Relaxed structures from a DFT study of these cases:
- an O vacancy with 2 N in place of 2 O beside it near the interface of amorphous SiO2 on amorphous InGaZnO4
- an O vacancy near the interface of amorphous SiO2 on amorphous InGaZnO4

They can include metastable forms and reference structures, such as a clean host or a free molecule. Learned potentials proposed many of the starting structures, and made any amorphous part.

A periodic cell (Ga20In20N2O147Si35Zn20, charge -2), relaxed in r2SCAN:
244
Lattice="11 0 0 0 11 0 0 0 26.3236" pbc="T T T"
O 4.754 10.352 0.04
Si 9.3 10.091 0.09
O 7.611 10.007 0.154
O 9.764 0.572 0.352
O 6.724 1.912 0.376
O 1.535 7.519 0.502
Zn 8.837 2.155 0.613
O 4.627 3.752 0.553
Zn 0.473 5.809 0.562
O 2.139 2.554 0.721
Ga 6.273 0.188 0.758
O 2.108 10.497 0.819
In 5.392 5.818 0.95
O 9.583 6.049 1.008
O 6.677 7.465 1.132
O 9.979 9.067 1.173
Ga 0.884 8.747 1.932
Zn 2.986 3.91 2.01
In 8.651 7.562 1.975
O 9.009 3.288 2.144
In 1.921 1.056 2.221
O 1.062 4.774 2.17
O 6.074 10.806 2.517
O 4.282 5.415 2.683
Zn 4.649 9.398 2.742
Ga 10.661 3.664 2.826
O 2.669 8.488 2.828
O 10.89 7.542 3.116
O 5.978 2.863 3.161
O 0.716 10.279 3.172
O 0.4 2.047 3.254
O 3.538 10.951 3.353
O 3.128 2.539 3.451
Zn 7.849 2.561 3.493
Zn 3.65 7.019 3.721
O 8.108 8.549 3.717
Ga 5.568 4.539 3.794
O 7.018 5.681 3.913
Zn 0.777 5.965 3.86
Zn 7.439 10.325 3.889
In 5.066 1.225 4.09
Ga 2.256 9.876 4.148
O 8.536 0.896 4.22
O 5.102 8.239 4.287
O 10.323 4.625 4.434
In 10.625 0.658 4.633
O 2.378 6.203 4.907
Zn 6.797 7.424 4.936
In 9.898 8.248 4.858
Ga 2.565 2.222 5.197
O 1.709 0.585 5.422
In 8.379 4.977 5.414
O 6.223 10.888 5.353
O 4.787 4.598 5.45
O 7.297 3.177 5.573
O 2.625 9.075 5.721
O 10.137 10.008 5.838
O 4.218 1.817 5.996
O 8.564 6.987 5.953
Zn 5.04 9.327 6.005
O 1.839 3.627 6.144
O 0.149 7.11 6.147
O 10.146 1.975 6.227
Zn 10.898 3.77 6.201
Ga 3.142 5.004 6.248
In 7.962 1.252 6.378
Ga 1.881 7.568 6.456
Ga 5.655 3.555 6.8
O 6.157 7.941 7.003
O 9.505 4.794 7.302
In 2.091 10.579 7.293
O 2.951 6.431 7.397
Ga 9.95 6.689 7.542
O 4.233 10.14 7.624
O 6.202 1.909 7.653
O 6.668 4.897 7.731
Ga 4.657 0.938 7.803
O 3.998 4.041 7.798
Zn 9.966 9.988 7.784
O 7.934 10.682 7.937
Ga 7.433 8.828 7.986
Zn 10.584 1.834 8.198
O 1.56 8.708 8.185
O 9.188 8.236 8.337
O 0.394 0.117 8.408
O 8.68 2.192 8.401
Zn 5.464 6.409 8.378
O 2.93 1.35 8.512
Ga 2.618 3.179 8.617
Ga 8.09 3.984 8.601
O 0.778 3.326 8.835
O 0.283 6.246 8.852
Ga 7.172 1.193 9.371
In 2.182 7.034 9.355
O 5.296 0.528 9.709
Ga 10.891 4.686 9.74
N 4.235 7.242 9.717
O 6.818 8.817 9.741
In 4.741 9.377 9.777
O 6.984 3.078 9.957
O 9.042 4.885 9.976
Zn 1.044 9.681 9.954
O 3.481 3.269 10.391
Zn 5.366 3.836 10.565
O 6.257 5.736 10.65
O 10.369 10.255 10.705
In 3.278 1.141 10.822
O 2.915 10.107 10.752
In 8.481 9.389 10.851
O 7.98 0.628 11.017
O 1.409 8.051 11.157
O 0.857 5.046 11.292
Ga 8.002 5.767 11.279
O 10.016 2.639 11.419
Ga 4.858 6.736 11.439
Ga 10.594 0.881 11.584
Zn 2.718 4.384 11.733
O 9.004 7.26 11.682
O 1.358 1.451 11.821
In 7.986 2.724 11.838
O 4.827 8.533 12.123
O 5.809 2.522 12.219
In 0.185 6.898 12.351
Zn 0.1 3.786 12.71
O 7.678 4.641 12.707
N 4.231 5.479 12.747
In 2.732 8.942 12.721
O 7.601 9.378 12.777
O 3.688 1.143 12.937
O 10 0.046 13.224
Zn 7.965 0.229 13.232
Si 5.183 1.574 13.437
O 5.999 0.169 13.586
O 2.096 4.224 13.611
O 10.305 5.434 13.584
O 2.081 6.977 13.558
Zn 8.544 7.889 13.594
Ga 5.803 9.26 13.553
O 10.449 8.413 13.669
In 5.834 4.338 13.775
O 1.4 10.25 13.835
In 1.825 1.509 13.918
O 8.276 2.026 13.928
Si 2.922 5.624 13.928
Si 10.821 9.925 14.079
O 10.929 2.516 14.178
O 6.639 7.841 14.52
O 4.075 9.283 14.519
O 5.181 2.577 14.671
Si 9.488 2.474 14.916
Si 9.777 5.389 15.103
O 8.662 6.589 15.311
O 9.12 3.967 15.454
O 6.305 5.322 15.472
O 3.45 5.669 15.471
Si 7.018 6.712 15.625
O 10.294 10.068 15.619
O 2.251 1.83 15.851
O 0.018 5.651 16.1
Si 4.084 9.664 16.1
O 9.637 1.542 16.232
O 5.351 10.65 16.276
O 7.871 10.695 16.585
Si 9.46 10.995 16.639
O 2.755 10.383 16.666
O 4.376 3.716 17.026
Si 3.604 5.114 16.986
O 4.369 8.397 17.044
Si 2.512 0.938 17.132
O 6.77 7.266 17.13
Si 6.487 0.192 17.265
O 6.323 1.798 17.403
O 2.098 4.961 17.601
Si 0.567 5.482 17.592
Si 4.96 2.528 17.921
Si 5.344 7.432 17.887
O 3.802 1.404 18.02
O 4.478 6.074 17.975
O 9.991 10.719 18.138
O 1.276 1.006 18.175
O 0.512 6.969 18.251
O 10.61 4.495 18.459
O 6.376 10.553 18.753
Si 10.947 0.697 19.005
O 10.071 2.03 19.282
O 5.753 8.053 19.338
O 5.339 3.113 19.393
O 2.549 8.068 19.577
Si 10.351 3.543 19.741
Si 1.092 7.362 19.691
Si 5.824 9.586 19.909
O 4.286 9.913 20.321
O 0.335 0.017 20.411
O 3.121 4.071 20.419
O 0.109 8.393 20.46
O 1.258 6.016 20.558
O 0.667 3.487 20.673
Si 4.698 3.86 20.655
O 9.116 4.083 20.659
Si 3.284 8.77 20.848
O 5.307 5.348 20.872
Si 1.756 4.582 21.087
Si 0.578 9.706 21.304
O 6.678 9.771 21.257
O 4.012 7.606 21.716
O 2.136 9.507 21.712
O 4.931 2.994 21.998
Si 5.017 6.391 22.076
Si 8.804 3.963 22.246
O 6.457 6.99 22.434
O 7.512 3.032 22.494
O 1.912 4.741 22.677
O 10.779 9.843 22.677
O 8.881 8.05 22.812
Si 6.716 10.363 22.786
O 6.043 0.833 22.858
O 8.519 5.424 22.924
Si 6.083 2.433 22.983
O 10.132 3.424 22.989
O 8.299 10.611 23.09
Si 7.849 6.881 23.21
O 4.371 5.548 23.323
Si 9.403 9.48 23.401
O 6.06 9.363 23.842
Si 2.905 5.09 23.895
O 5.758 2.9 24.496
Si 10.552 3.461 24.566
O 2.36 6.404 24.686
O 0.731 2.381 24.797
O 2.947 3.734 24.783
O 7.602 6.916 24.814
O 9.678 9.411 24.978
O 2.981 0.963 25.113
O 10.896 4.957 25.135
O 2.825 9.131 25.082
O 9.127 3.189 25.326
Si 2.232 2.403 25.436
In 8.698 5.279 25.693
Si 2.745 7.616 25.708
In 6.191 8.468 25.662
Si 3.152 10.523 25.906
Si 5.931 3.225 26.081
O 4.295 7.302 26.181
O 6.852 4.57 26.284

A periodic cell (Ga20In20N2O147Si35Zn20, charge -2), relaxed in r2SCAN:
244
Lattice="11 0 0 0 11 0 0 0 26.3236" pbc="T T T"
O 4.772 10.315 0.03
O 7.624 9.965 0.146
Si 9.313 10.045 0.104
O 6.749 1.877 0.341
O 9.778 0.524 0.375
O 4.65 3.702 0.544
O 1.527 7.478 0.494
Zn 8.853 2.117 0.613
Zn 0.466 5.76 0.6
Ga 6.298 0.159 0.736
O 2.159 2.514 0.73
O 2.127 10.473 0.793
In 5.396 5.778 0.918
O 9.566 5.99 1.008
O 6.658 7.441 1.146
O 9.978 9.014 1.19
Ga 0.885 8.676 1.944
Zn 2.988 3.869 2.014
In 8.644 7.512 1.971
In 1.93 0.998 2.218
O 9.037 3.175 2.194
O 1.06 4.71 2.199
O 6.109 10.772 2.493
O 4.299 5.356 2.66
Zn 4.679 9.345 2.692
O 2.674 8.423 2.812
Ga 10.685 3.574 2.864
O 6.041 2.803 3.139
O 10.907 7.454 3.111
O 0.762 10.239 3.139
O 0.46 1.985 3.326
O 3.554 10.894 3.301
Zn 7.897 2.409 3.541
O 3.179 2.513 3.479
Ga 5.591 4.476 3.747
Zn 3.662 6.963 3.689
O 8.148 8.495 3.739
O 7.056 5.592 3.904
Zn 0.764 5.881 3.926
Zn 7.417 10.25 3.914
In 5.064 1.185 4.018
Ga 2.286 9.812 4.134
O 5.138 8.165 4.208
O 8.61 0.742 4.291
O 10.353 4.49 4.494
In 10.701 0.556 4.686
O 2.424 6.12 4.902
Zn 6.806 7.347 4.88
In 9.927 8.146 4.867
Ga 2.643 2.217 5.235
O 6.13 10.837 5.287
O 1.841 0.565 5.425
O 4.839 4.54 5.43
In 8.384 4.875 5.416
O 7.344 3.01 5.551
O 2.768 8.997 5.682
O 10.755 9.76 5.787
Zn 4.986 9.33 5.927
O 4.348 1.886 6.011
O 8.561 6.906 5.955
O 0.186 6.885 6.087
Ga 3.232 4.988 6.245
O 10.203 1.828 6.325
O 1.936 3.58 6.296
Zn 10.946 3.631 6.272
In 8.014 1.142 6.446
Ga 1.883 7.524 6.415
Ga 5.698 3.358 6.678
O 6.123 7.92 6.911
O 9.509 4.659 7.275
O 8.287 10.288 7.326
In 2.08 10.494 7.265
O 3.11 6.464 7.356
Ga 9.989 6.53 7.527
O 6.236 1.717 7.729
O 6.704 4.629 7.687
Zn 10.167 9.681 7.677
O 4.228 10.093 7.675
Ga 4.601 0.899 7.826
O 4.09 4.008 7.9
Ga 7.521 8.696 7.877
O 1.448 8.591 8.011
Zn 4.899 7.02 8.085
Zn 10.531 1.652 8.324
O 2.868 1.332 8.401
O 9.22 8.019 8.372
O 8.626 2.049 8.518
O 0.421 10.967 8.461
Ga 2.538 3.149 8.569
Ga 8.171 3.887 8.582
O 0.359 6.051 8.768
O 0.68 3.214 8.857
Zn 5.436 4.476 9.396
In 2.002 7.125 9.42
Ga 6.912 1.425 9.589
O 6.815 9.105 9.564
O 5.141 0.633 9.823
Ga 10.881 4.592 9.819
N 4.039 7.4 9.783
O 9.031 4.925 9.927
In 4.707 9.495 9.9
O 6.866 3.26 9.997
Zn 0.977 9.908 10.1
O 3.324 3.306 10.319
O 6.246 6.027 10.467
In 8.408 9.53 10.836
O 2.837 10.235 10.819
O 10.257 10.464 10.762
In 3.256 1.284 10.908
O 7.832 0.755 11.086
O 1.253 8.199 11.146
Ga 7.948 5.87 11.166
O 0.846 5.14 11.305
Ga 4.823 6.806 11.415
O 9.943 2.788 11.47
O 8.956 7.351 11.631
Ga 10.518 1.04 11.709
Zn 2.785 4.441 11.703
O 1.298 1.556 11.903
In 7.885 2.889 11.895
O 4.792 8.634 12.104
O 5.808 2.498 12.341
In 0.098 6.971 12.351
O 7.561 4.826 12.643
N 4.178 5.589 12.728
In 2.672 9.032 12.741
O 7.53 9.464 12.744
Zn 0.139 3.882 12.774
O 3.654 1.123 13.01
Zn 7.881 0.329 13.248
O 9.917 0.136 13.303
Si 5.14 1.597 13.539
O 2.019 7.065 13.528
Zn 8.458 7.942 13.541
O 2.076 4.303 13.588
O 10.255 5.502 13.6
Ga 5.751 9.319 13.576
In 5.72 4.353 13.694
O 10.357 8.485 13.668
O 5.964 0.198 13.751
O 8.236 2.131 13.945
Si 2.874 5.717 13.908
O 1.324 10.306 13.852
In 1.795 1.555 13.98
Si 10.746 9.983 14.11
O 10.895 2.58 14.209
O 6.586 7.876 14.47
O 4.012 9.312 14.533
O 5.041 2.642 14.733
Si 9.451 2.541 14.943
Si 9.722 5.462 15.119
O 8.592 6.643 15.305
O 6.236 5.347 15.391
O 9.094 4.032 15.491
O 3.385 5.739 15.46
Si 6.942 6.734 15.576
O 10.265 10.102 15.663
O 2.155 1.902 15.917
O 10.957 5.746 16.118
Si 4.013 9.69 16.118
O 9.587 1.585 16.246
O 5.303 10.631 16.335
O 7.832 10.723 16.594
Si 9.416 0.039 16.662
O 2.695 10.443 16.661
O 4.324 3.758 17.023
Si 3.548 5.15 16.966
O 6.67 7.298 17.073
O 4.25 8.409 17.055
Si 2.46 0.985 17.17
Si 6.45 0.214 17.281
O 6.279 1.821 17.374
O 2.043 4.979 17.579
Si 0.524 5.527 17.597
Si 4.927 2.567 17.899
Si 5.267 7.461 17.868
O 3.768 1.444 18.031
O 4.415 6.097 17.975
O 1.248 1.022 18.242
O 9.94 10.765 18.164
O 0.51 7.002 18.283
O 10.565 4.538 18.464
O 6.37 10.605 18.785
Si 10.9 0.725 19.043
O 10.03 2.067 19.304
O 5.718 8.087 19.306
O 5.342 3.152 19.363
O 2.558 8.095 19.607
Si 10.326 3.581 19.745
Si 1.105 7.38 19.719
Si 5.821 9.604 19.912
O 3.114 4.048 20.412
O 4.295 9.943 20.357
O 0.271 0.035 20.451
O 0.118 8.403 20.492
Si 4.697 3.871 20.636
O 1.288 6.031 20.577
O 0.653 3.51 20.657
O 9.112 4.13 20.688
O 5.272 5.373 20.858
Si 3.288 8.8 20.878
Si 1.759 4.58 21.083
Si 0.57 9.725 21.329
O 6.696 9.738 21.257
O 4.019 7.635 21.747
O 2.135 9.552 21.724
O 4.96 2.996 21.969
Si 5.007 6.397 22.081
Si 8.815 3.953 22.272
O 6.465 6.96 22.435
O 7.534 3.006 22.499
O 1.916 4.705 22.677
O 10.784 9.833 22.71
O 6.049 0.813 22.827
O 8.889 8.023 22.822
Si 6.718 10.338 22.784
Si 6.093 2.412 22.96
O 10.149 3.407 22.998
O 8.519 5.395 22.998
O 8.297 10.579 23.115
Si 7.846 6.867 23.229
O 4.368 5.538 23.32
Si 9.406 9.453 23.421
O 6.048 9.345 23.838
Si 2.905 5.07 23.892
O 5.755 2.869 24.474
Si 10.574 3.428 24.575
O 2.352 6.386 24.67
O 0.753 2.347 24.803
O 2.954 3.721 24.794
O 7.593 6.917 24.832
O 9.692 9.366 24.995
O 3.014 0.945 25.104
O 10.916 4.923 25.149
O 2.835 9.101 25.071
O 9.151 3.151 25.334
Si 2.255 2.377 25.44
In 8.711 5.252 25.659
Si 2.738 7.588 25.701
In 6.18 8.448 25.662
Si 3.17 10.496 25.889
Si 5.948 3.189 26.056
O 6.863 4.54 26.249
O 4.288 7.269 26.176

A periodic cell (Ga20In20N2O147Si35Zn20, charge -1, net moment 1 μB), relaxed in r2SCAN:
244
Lattice="11 0 0 0 11 0 0 0 26.3236" pbc="T T T"
Si 9.303 10.098 0.092
O 4.74 10.331 0.082
O 7.612 9.998 0.168
O 9.756 0.575 0.385
O 6.713 1.907 0.387
O 1.543 7.506 0.517
Zn 8.828 2.162 0.613
O 4.631 3.763 0.558
Zn 0.468 5.804 0.559
O 2.15 2.543 0.728
Ga 6.272 0.18 0.76
O 2.087 10.472 0.831
In 5.403 5.814 0.945
O 9.574 6.048 1.001
O 6.672 7.468 1.141
O 9.99 9.068 1.169
Ga 0.9 8.759 1.917
Zn 2.997 3.904 2.002
In 8.656 7.574 1.95
In 1.918 1.051 2.221
O 9.016 3.281 2.157
O 1.065 4.769 2.171
O 6.074 10.806 2.524
O 4.297 5.419 2.684
Zn 4.643 9.404 2.733
Ga 10.668 3.66 2.831
O 2.692 8.492 2.828
O 10.908 7.547 3.11
O 5.982 2.857 3.17
O 0.72 10.275 3.182
O 0.412 2.048 3.271
O 3.536 10.956 3.355
O 3.136 2.541 3.452
Zn 7.853 2.557 3.495
Zn 3.662 7.019 3.725
O 8.119 8.551 3.698
Ga 5.569 4.533 3.798
Zn 0.786 5.965 3.849
O 7.019 5.673 3.915
Zn 7.442 10.323 3.888
In 5.066 1.222 4.09
O 8.537 0.894 4.23
Ga 2.262 9.873 4.15
O 5.114 8.243 4.286
O 10.328 4.627 4.435
In 10.629 0.655 4.638
In 9.906 8.246 4.841
O 2.385 6.202 4.903
Zn 6.806 7.425 4.924
Ga 2.566 2.22 5.193
O 1.713 0.582 5.427
In 8.384 4.977 5.41
O 6.226 10.887 5.352
O 4.789 4.597 5.452
O 7.303 3.18 5.574
O 2.63 9.07 5.721
O 10.132 10.002 5.829
O 8.565 6.987 5.928
O 4.219 1.814 5.994
Zn 5.049 9.324 6.008
O 1.841 3.624 6.139
O 0.149 7.113 6.137
O 10.148 1.977 6.226
Zn 10.902 3.771 6.199
Ga 3.142 5.003 6.248
In 7.967 1.256 6.379
Ga 1.879 7.566 6.453
Ga 5.656 3.558 6.803
O 6.168 7.947 7.007
O 9.507 4.801 7.294
In 2.098 10.576 7.294
O 2.931 6.421 7.4
Ga 9.958 6.69 7.535
O 6.204 1.911 7.649
O 4.236 10.14 7.62
O 6.672 4.9 7.728
Ga 4.66 0.936 7.802
O 3.998 4.038 7.795
Zn 9.977 9.983 7.779
O 7.943 10.684 7.925
Ga 7.441 8.836 7.987
Zn 10.583 1.836 8.199
O 1.552 8.712 8.179
O 9.193 8.234 8.314
O 0.397 0.121 8.397
O 8.681 2.198 8.395
Zn 5.492 6.404 8.411
O 2.931 1.348 8.507
Ga 2.619 3.176 8.613
Ga 8.089 3.987 8.604
O 0.781 3.332 8.826
O 0.288 6.247 8.844
Ga 7.17 1.202 9.37
In 2.18 7.047 9.352
O 5.296 0.527 9.701
Ga 10.893 4.69 9.738
N 4.234 7.247 9.715
O 6.826 8.829 9.742
In 4.746 9.379 9.787
O 6.983 3.084 9.954
O 9.045 4.898 9.965
Zn 1.039 9.686 9.958
O 3.48 3.268 10.384
Zn 5.369 3.833 10.591
O 6.258 5.749 10.627
O 2.913 10.109 10.74
O 10.359 10.267 10.686
In 3.27 1.141 10.819
In 8.472 9.412 10.876
O 7.972 0.629 11.005
O 1.408 8.055 11.152
O 0.862 5.051 11.283
Ga 8.002 5.772 11.273
O 10.011 2.646 11.406
Ga 4.857 6.738 11.439
Ga 10.589 0.888 11.583
Zn 2.715 4.368 11.736
O 8.996 7.269 11.675
O 1.354 1.454 11.81
In 7.982 2.714 11.843
O 4.828 8.54 12.113
O 5.804 2.517 12.209
In 0.188 6.902 12.352
Zn 0.094 3.794 12.709
O 7.666 4.639 12.689
N 4.233 5.471 12.734
In 2.733 8.944 12.727
O 7.605 9.386 12.799
O 3.682 1.143 12.925
O 9.994 0.045 13.211
Zn 7.962 0.226 13.29
Si 5.176 1.572 13.43
O 2.09 6.978 13.545
O 5.99 0.168 13.579
O 2.091 4.227 13.604
O 10.301 5.442 13.578
Zn 8.543 7.881 13.598
Ga 5.797 9.256 13.561
O 10.449 8.416 13.658
In 5.835 4.337 13.787
O 1.396 10.254 13.819
In 1.822 1.511 13.917
O 8.273 2.032 13.928
Si 2.926 5.623 13.924
Si 10.818 9.927 14.073
O 10.923 2.514 14.162
O 6.62 7.813 14.493
O 4.07 9.284 14.514
O 5.173 2.576 14.661
Si 9.489 2.481 14.917
Si 9.778 5.398 15.103
O 8.659 6.598 15.302
O 9.121 3.974 15.444
O 6.32 5.308 15.481
O 3.461 5.664 15.46
Si 7.012 6.71 15.623
O 10.289 10.075 15.609
O 2.249 1.841 15.844
O 0.016 5.66 16.099
Si 4.076 9.667 16.1
O 9.639 1.546 16.227
O 5.354 10.639 16.272
Si 9.458 -0.001 16.638
O 2.747 10.394 16.649
O 7.87 10.702 16.575
O 4.377 3.714 17.02
Si 3.605 5.112 16.982
O 4.349 8.396 17.042
Si 2.506 0.946 17.127
O 6.758 7.284 17.116
Si 6.485 0.19 17.265
O 6.317 1.795 17.399
O 2.097 4.962 17.588
Si 0.567 5.484 17.594
Si 4.957 2.528 17.922
Si 5.333 7.438 17.883
O 3.797 1.404 18.014
O 4.479 6.073 17.967
O 9.989 10.723 18.135
O 1.266 1.018 18.163
O 0.514 6.968 18.256
O 10.609 4.495 18.459
O 6.377 10.551 18.753
Si 10.944 0.704 19.003
O 10.064 2.034 19.285
O 5.746 8.055 19.334
O 5.334 3.113 19.393
O 2.549 8.062 19.586
Si 10.349 3.546 19.744
Si 1.089 7.361 19.699
Si 5.818 9.587 19.909
O 4.281 9.915 20.321
O 0.341 0.02 20.405
O 3.118 4.074 20.422
O 0.107 8.395 20.462
O 1.252 6.016 20.569
O 0.664 3.486 20.676
Si 4.695 3.862 20.654
O 9.119 4.094 20.669
O 5.303 5.352 20.873
Si 3.282 8.771 20.854
Si 1.752 4.581 21.091
Si 0.577 9.711 21.302
O 6.667 9.768 21.264
O 4.015 7.612 21.727
O 2.133 9.508 21.718
O 4.932 3.001 22.002
Si 5.014 6.392 22.078
Si 8.807 3.963 22.254
O 6.457 6.986 22.441
O 7.515 3.033 22.502
O 1.911 4.733 22.685
O 10.772 9.854 22.672
O 8.882 8.048 22.827
Si 6.705 10.364 22.79
O 6.036 0.836 22.866
Si 6.083 2.436 22.984
O 10.135 3.419 22.997
O 8.522 5.417 22.96
O 8.287 10.608 23.098
Si 7.848 6.881 23.217
O 4.371 5.547 23.329
Si 9.401 9.487 23.4
Si 2.91 5.074 23.896
O 6.045 9.371 23.855
O 5.761 2.905 24.502
Si 10.553 3.45 24.57
O 2.364 6.375 24.712
O 0.728 2.368 24.813
O 2.954 3.712 24.784
O 7.594 6.92 24.825
O 9.681 9.429 24.98
O 2.978 0.942 25.134
O 10.895 4.946 25.146
O 2.826 9.112 25.095
O 9.125 3.183 25.329
Si 2.233 2.389 25.439
In 8.7 5.276 25.672
Si 2.751 7.596 25.717
In 6.192 8.462 25.659
Si 3.143 10.501 25.921
Si 5.933 3.224 26.083
O 4.303 7.294 26.192
O 6.863 4.563 26.302

A periodic cell (Ga20In20N2O147Si35Zn20, charge -1, net moment 1 μB), relaxed in r2SCAN:
244
Lattice="11 0 0 0 11 0 0 0 26.3236" pbc="T T T"
Si 9.32 10.049 0.107
O 4.764 10.288 0.07
O 7.629 9.951 0.162
O 9.773 0.525 0.408
O 6.742 1.868 0.352
O 1.541 7.461 0.509
Zn 8.847 2.12 0.614
O 4.658 3.709 0.551
Zn 0.463 5.751 0.598
Ga 6.301 0.147 0.738
O 2.174 2.499 0.738
O 2.112 10.443 0.804
In 5.41 5.77 0.911
O 9.559 5.987 1
O 6.656 7.44 1.154
O 9.996 9.013 1.185
In 8.65 7.524 1.94
Ga 0.907 8.683 1.928
Zn 3.002 3.859 2.006
In 1.929 0.989 2.216
O 9.045 3.164 2.208
O 1.065 4.699 2.201
O 6.112 10.765 2.499
O 4.317 5.355 2.66
Zn 4.675 9.345 2.683
O 2.704 8.425 2.811
Ga 10.693 3.564 2.869
O 6.048 2.79 3.145
O 10.933 7.454 3.104
O 0.772 10.231 3.147
O 0.474 1.98 3.34
O 3.555 10.898 3.301
Zn 7.905 2.397 3.546
O 3.189 2.514 3.485
Ga 5.593 4.462 3.747
Zn 3.677 6.959 3.693
O 8.162 8.492 3.716
O 7.058 5.575 3.905
Zn 0.775 5.874 3.916
Zn 7.422 10.243 3.912
In 5.068 1.177 4.018
Ga 2.297 9.808 4.135
O 5.154 8.164 4.207
O 8.616 0.731 4.302
O 10.359 4.484 4.497
In 10.709 0.548 4.689
In 9.938 8.135 4.847
O 2.435 6.112 4.898
Zn 6.821 7.342 4.861
Ga 2.65 2.21 5.236
O 6.134 10.829 5.285
O 1.85 0.557 5.432
O 4.844 4.529 5.429
In 8.387 4.867 5.414
O 7.354 3 5.549
O 2.778 8.988 5.679
O 10.747 9.75 5.778
O 8.562 6.901 5.923
Zn 4.996 9.326 5.927
O 4.357 1.88 6.01
O 0.191 6.877 6.074
Ga 3.243 4.983 6.247
O 10.215 1.822 6.326
O 1.946 3.575 6.296
Zn 10.954 3.626 6.276
Ga 1.888 7.514 6.407
In 8.028 1.141 6.454
Ga 5.704 3.348 6.675
O 6.131 7.924 6.921
O 9.514 4.66 7.263
O 8.296 10.287 7.332
In 2.089 10.484 7.268
O 3.119 6.463 7.351
Ga 10.002 6.522 7.519
O 6.241 1.71 7.727
O 6.714 4.622 7.67
Zn 10.178 9.668 7.674
O 4.232 10.088 7.675
Ga 4.604 0.894 7.83
O 4.095 4.004 7.901
Ga 7.526 8.701 7.888
O 1.441 8.582 7.988
Zn 4.887 7.056 8.089
Zn 10.535 1.643 8.33
O 9.224 8.007 8.348
O 2.868 1.33 8.387
O 8.633 2.053 8.511
O 0.427 10.958 8.458
Ga 2.537 3.145 8.563
Ga 8.175 3.888 8.58
O 0.678 3.217 8.845
O 0.373 6.041 8.755
Zn 5.446 4.487 9.381
In 1.989 7.143 9.422
Ga 6.906 1.433 9.592
O 6.82 9.114 9.572
O 5.133 0.637 9.819
Ga 10.879 4.589 9.822
N 4.026 7.414 9.784
O 9.031 4.945 9.907
In 4.71 9.502 9.921
O 6.868 3.268 9.988
Zn 0.966 9.933 10.124
O 3.307 3.306 10.312
O 6.238 6.039 10.444
O 10.239 10.495 10.745
O 2.833 10.242 10.816
In 3.247 1.291 10.912
In 8.395 9.558 10.866
O 7.817 0.762 11.082
O 1.239 8.213 11.137
Ga 7.942 5.882 11.153
O 0.845 5.154 11.297
Ga 4.819 6.811 11.412
O 9.935 2.808 11.454
O 8.942 7.368 11.619
Ga 10.507 1.061 11.715
Zn 2.782 4.436 11.705
O 1.29 1.56 11.895
In 7.875 2.894 11.899
O 4.792 8.644 12.096
O 5.797 2.502 12.329
In 0.092 6.983 12.352
O 7.549 4.837 12.623
N 4.172 5.592 12.717
Zn 0.132 3.902 12.779
In 2.671 9.041 12.752
O 7.529 9.476 12.767
O 3.644 1.127 13.003
O 9.906 0.142 13.293
Zn 7.873 0.335 13.294
Si 5.13 1.604 13.531
O 2.019 7.075 13.514
Zn 8.449 7.937 13.546
O 2.067 4.316 13.58
O 10.248 5.519 13.598
Ga 5.742 9.323 13.586
O 5.95 0.205 13.745
In 5.714 4.36 13.697
O 10.348 8.496 13.655
O 1.314 10.315 13.837
O 8.229 2.146 13.942
Si 2.87 5.726 13.904
In 1.788 1.561 13.982
Si 10.737 9.991 14.105
O 10.884 2.583 14.189
O 6.562 7.856 14.446
O 4.004 9.318 14.529
O 5.026 2.651 14.721
Si 9.447 2.553 14.942
Si 9.717 5.478 15.122
O 8.582 6.657 15.296
O 6.244 5.338 15.392
O 3.388 5.742 15.45
O 9.093 4.045 15.483
Si 6.929 6.735 15.572
O 10.258 10.112 15.655
O 2.144 1.919 15.912
O 10.949 5.762 16.122
Si 4.002 9.696 16.119
O 9.585 1.593 16.238
O 5.302 10.622 16.331
O 2.684 10.46 16.644
O 7.827 10.733 16.584
Si 9.411 0.047 16.661
O 4.321 3.761 17.015
Si 3.542 5.152 16.962
O 6.65 7.315 17.059
O 4.224 8.413 17.054
Si 2.45 0.998 17.166
Si 6.445 0.216 17.281
O 6.269 1.822 17.367
O 2.036 4.978 17.565
Si 0.519 5.532 17.601
Si 4.921 2.572 17.897
Si 5.251 7.47 17.864
O 3.761 1.45 18.024
O 4.408 6.1 17.968
O 1.237 1.034 18.234
O 9.934 10.773 18.161
O 0.513 7.002 18.292
O 10.561 4.541 18.466
O 6.369 10.607 18.785
Si 10.894 0.733 19.044
O 10.02 2.072 19.309
O 5.708 8.092 19.301
O 5.338 3.155 19.36
O 2.561 8.09 19.619
Si 10.323 3.586 19.749
Si 1.106 7.379 19.729
Si 5.816 9.607 19.913
O 0.271 0.037 20.446
O 3.113 4.048 20.417
O 4.291 9.947 20.36
O 0.119 8.404 20.498
Si 4.697 3.875 20.634
O 1.286 6.03 20.592
O 0.651 3.509 20.659
O 9.116 4.141 20.702
O 5.269 5.378 20.858
Si 3.288 8.803 20.886
Si 1.757 4.576 21.088
Si 0.571 9.729 21.328
O 6.687 9.733 21.262
O 2.134 9.556 21.731
O 4.024 7.642 21.762
O 4.967 3.003 21.971
Si 5.006 6.398 22.083
Si 8.822 3.951 22.283
O 6.468 6.952 22.445
O 7.542 3.003 22.512
O 1.916 4.691 22.685
O 10.78 9.842 22.708
O 6.045 0.814 22.833
O 8.892 8.019 22.838
Si 6.71 10.337 22.786
Si 6.096 2.413 22.96
O 10.156 3.401 23.008
O 8.525 5.386 23.037
O 8.288 10.575 23.123
Si 7.847 6.865 23.238
O 4.369 5.534 23.325
Si 9.407 9.457 23.42
Si 2.912 5.05 23.894
O 6.036 9.352 23.851
O 5.759 2.868 24.479
Si 10.58 3.413 24.582
O 2.359 6.353 24.695
O 0.754 2.33 24.821
O 2.964 3.696 24.795
O 7.588 6.918 24.844
O 9.698 9.381 24.996
O 3.016 0.92 25.125
O 2.84 9.078 25.082
O 10.921 4.907 25.163
O 9.152 3.142 25.339
Si 2.261 2.359 25.444
In 8.717 5.245 25.637
Si 2.747 7.564 25.708
In 6.183 8.441 25.658
Si 3.166 10.47 25.903
Si 5.953 3.184 26.057
O 4.3 7.256 26.185
O 6.878 4.529 26.265
